| Compound | Space group | Method | Remark | Result |
|---|---|---|---|---|
| AgBiPdS3 | P212121 | HSE06 hybrid DFT | - | calculated direct band gap 1.53 eV; calculated band gap with SOC 1.39 eV; calculated lowest direct bandgap including spin-orbit interaction 1.39 eV |
| K2CeSnSe4 | P2/m | r2SCAN+rVV10 | - | calculated direct band gap 0.26 eV; calculated band gap with SOC 0.11 eV |
| BaAg2GeSe2S2 | C2 | HSE06 hybrid DFT | - | calculated direct band gap 1.34 eV; calculated band gap with SOC 1.29 eV |
| BiCuTeO6 | P2/c | HSE06 hybrid DFT | - | calculated direct band gap 1.86 eV; calculated band gap with SOC 1.85 eV |
| LiZnPO4·H2O | Pna21 | HSE06 hybrid DFT | - | calculated direct band gap 6.31 eV; calculated band gap with SOC 6.22 eV |
| LaAu3Sc4O12 | Im-3 | HSE06 hybrid DFT | - | calculated direct band gap 3.63 eV; calculated band gap with SOC 3.49 eV; calculated lowest direct bandgap including spin-orbit interaction 3.65 eV |
| C14H8O3 | C2/c | HSE06 hybrid DFT | - | calculated direct band gap 2.86 eV; calculated band gap with SOC 2.82 eV |
| CaRuO4F | C2/m | HSE06 hybrid DFT | - | calculated direct band gap 1.64 eV |
| Hf2TiNi4Sb4 | I-42m | HSE06 hybrid DFT | - | calculated direct band gap 1.08 eV; calculated band gap with SOC 0.72 eV; calculated lowest direct bandgap including spin-orbit interaction 1.08 eV |
| AgZn2WO6 | C2/m | r2SCAN meta-GGA | - | calculated direct band gap 0.80 eV; calculated band gap with SOC 0.64 eV |
| Ti2Ru3As2 | R3m | HSE06 hybrid DFT | - | calculated direct band gap 0.89 eV; calculated band gap with SOC 0.84 eV |
| K2NpI4Cl2 | C2/m | r2SCAN+rVV10 | - | calculated direct band gap 1.48 eV; calculated band gap with SOC 1.30 eV |
| C20H20Br4O8 | P-1 | HSE06 hybrid DFT | - | calculated direct band gap 2.25 eV; calculated band gap with SOC 2.25 eV |
| CeCuSe2 | P21/c | HSE06 hybrid DFT | - | calculated direct band gap 1.66 eV |
| C14H18Cl2N2O2Pd | P21/c | r2SCAN+rVV10 | - | calculated direct band gap 2.25 eV |
| PrSm3S6 | P21/m | HSE06 hybrid DFT | 4f levels left out | calculated direct band gap 1.78 eV |
| chalcopyrite BeSnAs2 | I-42d | HSE06 hybrid DFT | - | calculated direct band gap 1.55 eV; calculated band gap with SOC 1.21 eV; calculated lowest direct bandgap including spin-orbit interaction 1.42 eV |
| KTlReBr6 | P-31c | r2SCAN+rVV10 | - | calculated direct band gap 1.85 eV; calculated band gap with SOC 1.49 eV |
| TlEuBr3 | Cmcm | HSE06 hybrid DFT | - | calculated direct band gap 2.62 eV |
| TlPaBr6 | C2/m | HSE06 hybrid DFT | - | calculated direct band gap 3.39 eV; calculated band gap with SOC 3.11 eV; calculated lowest direct bandgap including spin-orbit interaction 3.15 eV |
| double perovskite Sr2SmBiO6 | - | HSE06 hybrid DFT | 4f levels left out | calculated direct band gap 3.94 eV; calculated band gap with SOC 3.65 eV; calculated lowest direct bandgap including spin-orbit interaction 3.96 eV |
| Na2Si3O7 | C2/c | r2SCAN meta-GGA | - | calculated direct band gap 5.74 eV |
| SnNbCl6 | C2/m | HSE06 hybrid DFT | - | calculated direct band gap 1.26 eV |
| Nd4Si2O7Se3 | I41/amd | HSE06 hybrid DFT | 4f levels left out | calculated direct band gap 3.26 eV |
| C21H14O2S | P21 | HSE06 hybrid DFT | - | calculated direct band gap 1.82 eV; calculated band gap with SOC 1.76 eV |
| LiAgPuO4 | Imma | r2SCAN+U | - | calculated direct band gap 0.81 eV; calculated band gap with SOC 0.81 eV |
| Rb3La3US8 | R-3m | HSE06 hybrid DFT | - | calculated direct band gap 2.62 eV |
| Na3CeU2Se6 | C2/m | HSE06 hybrid DFT | - | calculated direct band gap 0.90 eV |
| KCeUS4 | Imma | HSE06 hybrid DFT | - | calculated direct band gap 2.51 eV |
| CsKGeS3 | C2/m | HSE06 hybrid DFT | - | calculated direct band gap 3.45 eV; calculated band gap with SOC 3.36 eV |
| C3H7NS | P212121 | HSE06 hybrid DFT | - | calculated direct band gap 3.83 eV; calculated band gap with SOC 3.80 eV |
| Tl(IO3)3 | R-3 | HSE06 hybrid DFT | - | calculated direct band gap 3.62 eV; calculated band gap with SOC 3.56 eV; calculated lowest direct bandgap including spin-orbit interaction 3.60 eV |